Calculated properties

DD-r2SCAN gives a nitrogen dopant on an oxygen site in rutile germania (#136) (μ$_{tot}$(q = 0) = 1 μB, μ$_{tot}$(q = -1) = 0 μB) an offset ΔQ of the potential energy curve minima for charge states 0 and -1 of 1.77 amu^½ Å and a ΔR$_{max}$ between charge states 0 and -1 of 0.14 Å.